Computed values

amorphous-phase InGaZnO$_{4}$, O atom (bonded to 2 In, 1 Ga and 1 Zn; 2.92 Å from the defect) at an O vacancy holding one H (charge -1; as H on metal; the missing O was bonded to 2 In and 1 Zn; nearest metals In at 1.9 Å, Zn at 2.2 Å, In at 2.2 Å, Ga at 3.3 Å and Ga at 3.6 Å) / HSE06 on r2SCAN geometries (remark: such values missed their lab check; a learned potential made the glass; it may ionize in a larger cell; metals trap two of the electrons, and in HSE06 such forms are almost never as stable as charge +1; includes a lasting rearrangement of the glass; the sign means little, as η is near 1) / oxygen-17 quadrupolar coupling C_Q -2.43 MHz